Simulation summary

monoclinic P2TeSeS (C2/m) | rev-vdW-DF2 | mean bond length between the P site and its 6 nearest neighbours 2.702 Å
BaSrP2O6 (Cm) | DFT-r2SCAN | mean bond length between the P site and its 6 nearest neighbours 2.285 Å
monoclinic Sn2PTeSe3 (C2) | DFT-r2SCAN | mean bond length between the P site and its 6 nearest neighbours 2.818 Å
Li5PO5 (C2/m) | DFT-HSE06 | mean bond length between the P site and its 6 nearest neighbours 1.749 Å
monoclinic Te2AsPCl2 (Cm) | r2SCAN+D3(BJ) | mean bond length between the P site and its 6 nearest neighbours 2.795 Å
monoclinic Bi3PS3Te3 (Pm) | r2SCAN+rVV10 | mean bond length between the P site and its 6 nearest neighbours 2.768 Å